First-principles data

AsIn3P2 (Pmm2, No. 25), neutral vacancy on the P sublattice (site 1 of 3), 24-site supercell
functional: DFT (PBEsol)
remark: doubtful
cell spin magnetic moment: 0.346 μ_B
max. atomic spin moment ms: 0.025 μ_B

Mg13Mn (C2/m, No. 12), (100)-oriented surface, t_film = 12.3 Å
functional: DFT (PBEsol)
remark: not the ground state
total magnetic moment per atom: 0.25 μB/atom